{"formula": "intermediate in the aqueous cleavage of the In-As bond of InCl2(H2O)-AsH2 (a cluster model of InAs) by water", "case": "3 further explicit waters, in pure water, hydrolysis; at this point: with the bond whole and no new group other than water on the metal", "xc": "ωB97M-V/SMD//B3LYP-D4", "In(central)–As(leaving) Wiberg index": 0.49, "IAO partial charge of the central In [e]": 1.21, "IAO-derived partial atomic charge on the As being displaced [e]": 0.29}